Calculated properties

Formula	Symmetry	System	Functional	Remark	E_surf [J/m^2]	experiment
Ti2Co3Ga	P-3m1	(10-10) surface, 10.6 Å film	r²SCAN	doubtful	2.65	-
Ag4ScY(100)	Cmmm, #65	5.1 Å slab	HSE06	doubtful: it includes the strain energy of another functional's geometry	1.03	-
AlCaGa2Mg(100)	I-4m2, #119	10.6 Å slab	LDA	doubtful: it includes the strain energy of another functional's geometry	1.08	-
IrSiY2(010)	Amm2, #38	10.3 Å slab	PET-OMat-S (machine-learned potential)	-	1.15	-
BeBr3Tl(001)	C2/m, #12	21.7 Å slab	GAM	doubtful: it includes the strain energy of another functional's geometry	0.05	-
AuGa3Ge2La3(10-10)	P-62m, #189	18.9 Å slab	HSE06	doubtful: it includes the strain energy of another functional's geometry	0.81	-
Ti2Pd5	C2/c	(001) surface, 7.1 Å film	SevenNet-0 (machine-learned potential)	doubtful	1.41	-
Ru3V(111)	Pm-3m, #221	13.0 Å slab	HSE06	doubtful: it includes the strain energy of another functional's geometry	2.32	-
As4Ga4InSb(100)	Imm2, #44	8.3 Å slab	r2SCAN+SOC	doubtful: it includes the strain energy of another functional's geometry	0.62	-
AsHf(110)	Cmcm, #63	10.0 Å slab	HSE06	doubtful: it includes the strain energy of another functional's geometry	1.68	-
Ca2LaZn3(101)	P4/mmm, #123	10.3 Å slab	HSE06	doubtful: it includes the strain energy of another functional's geometry	0.91	-
AlHRbSb(11-20)	R3m, #160	4.4 Å slab	HSE06	-	0.34	-
Pd3Cu	P63/mmc	(10-10) surface, 9.3 Å film	EAM (force field)	-	1.66	-
CaMg2S3(10-10)	P-3m1, #164	9.8 Å slab	N12	-	1.27	-
Ge6Mo2W(001)	Fmmm, #69	14.0 Å slab	r2SCAN+rVV10	doubtful: it includes the strain energy of another functional's geometry	2.09	-
ordered In0.8Ga0.2As(100)	I-4, #82	9.5 Å slab	WC	doubtful: it includes the strain energy of another functional's geometry	0.79	-
hcp Ti(10-11)	-	19.8 Å slab	SevenNet-l3i5 (machine-learned potential)	-	1.07	Ti (P63/mmc): mean surface energy 1.7 J/m²
Al4AuBa2Pt(010)	Amm2, #38	10.7 Å slab	PBEsol	-	1.13	-
AgAlMg6(100)	I4/mmm, #139	8.9 Å slab	HSE06	doubtful: it includes the strain energy of another functional's geometry	0.76	-
As2Nb3P(010)	Imm2, #44	10.2 Å slab	MACE-MPA-0 (machine-learned potential)	-	2.26	-
OSc6Sn2(111)	Fm-3m, #225	10.2 Å slab	r²SCAN	-	1.18	-
Ag9Cu(110)	P4/m, #83	13.5 Å slab	r²SCAN	-	1.15	-
IrY3(100)	Pnma, #62	7.2 Å slab	TM	doubtful: it includes the strain energy of another functional's geometry	1.46	-
Hf3In4	P4/mbm	(100) surface, 15.2 Å film	N12	doubtful: it includes the strain energy of another functional's geometry	1.50	-
Ag2IrZn8(010)	Immm, #71	10.1 Å slab	r2SCAN+SOC	doubtful: it includes the strain energy of another functional's geometry	1.09	-
BNi(110)	I41/amd, #141	4.1 Å slab	HSE06	doubtful: it includes the strain energy of another functional's geometry	1.72	-
CoRh2Ru(11-20)	R-3m, #166	4.0 Å slab	PBEsol	-	2.86	-
Hf2Ir3Y2(10-11)	R-3m, #166	3.9 Å slab	HSE06	doubtful: it includes the strain energy of another functional's geometry	1.87	-
P2YZr(10-10)	R-3m, #166	7.7 Å slab	r2SCAN+D3(BJ)	-	2.28	-
Ag5Se(10-10)	P-62m, #189	17.5 Å slab	HISS	doubtful: it includes the strain energy of another functional's geometry	0.45	-
KTe2Y(10-10)	R-3m, #166	12.8 Å slab	r2SCAN+SOC	-	0.98	-
AuCaCuGe2(100)	I-4m2, #119	10.6 Å slab	r²SCAN	-	1.01	-